Compound	Symmetry	Method	Im ε_inter at ħω = 0.5 eV	Im ε_inter at ħω = 0.75 eV	Im ε_inter at ħω = 1 eV	Im ε_inter at ħω = 1.25 eV	Im ε_inter at ħω = 1.5 eV	Im ε_inter at ħω = 2 eV
TiV5C3 (titanium vanadium carbide)	C2/m	r2SCAN meta-GGA	59	39	31	29	25	24